Calculated properties

## adsorbate-free Co (0001) facet, surface Co atom (bonded to 9 Co, and to Al of the adsorbate; level with the adsorbate-free surface's top heavy atom; one of 3 alike) beside reacted AlMe3 (split into CH3Al (on Co) and 2 × CH3 (on Co)), 1.19 nm⁻² coverage
RPBE ΔSCF on r2SCAN+rVV10 geometries results
remark: its lab check passed, but had no case like this; other products may be lower; about the mean of a spin-split line
ΔEB(Co 2p3/2) relative to the substrate line: -0.13 eV